tetragonal SnTaSr₂O₆ in P4/mmm, tetragonal was studied in PW91, where its density of states within about 0.2 eV of the Fermi level equals 0.379 states/eV per atom.
tetragonal PbBi₂Ca in P4/mmm, tetragonal was studied in WC, where its density of states within about 0.2 eV of the Fermi level equals 0.595 states/eV per atom.
Within r2SCAN meta-GGA, NbW in Cmmm (+0.75% uniaxial strain along [010]) is found to have a density of states within about 0.2 eV of the Fermi level of 0.644 states/eV per atom, a mean Fermi velocity of 7.284 10⁵ m/s, an energy relative to the unstrained cell of 0.363 meV/atom and a uniaxial stress, positive in tension of 0.861 GPa.
Within r2SCAN meta-GGA, Sr2TaHfO6 in P4/mmm (at 5 GPa) is found to have a density of states within about 0.2 eV of the Fermi level of 0.228 states/eV per atom.
CuSnO2 in P4mm (+1.5% uniaxial strain along [001]) was studied in PW91, where its density of states within about 0.2 eV of the Fermi level equals 0.430 states/eV per atom and its mean Fermi velocity equals 3.333 10⁵ m/s.
Within DFT (PBEsol), NbSiAs in P4/nmm is found to have a density of states within about 0.2 eV of the Fermi level of 0.197 states/eV per atom.
Within DFT (PBE), RuCo2Ni in P3m1 is found to have a density of states within about 0.2 eV of the Fermi level of 1.160 states/eV per atom, a mean Fermi velocity of 2.833 10⁵ m/s, a spin polarisation near the Fermi level of -28.39 % and a largest spin moment on one atom of 1.698 μB.
hexagonal SnCuTi in P6₃mc, hexagonal was studied in DFT (PBEsol) (remark: doubtful), where its density of states within about 0.2 eV of the Fermi level equals 0.513 states/eV per atom.